Calculated properties

Calculations on Sn at the Σ7 (0001) twist grain boundary in hcp Ru (substituting on the most open Ru site, one solute atom per 1.33 nm²) with r²SCAN (remark: this method missed its lab check) yield a dopant or impurity segregation energy, bulk Ru substitutional site as zero (negative if trapped) of -0.71 eV.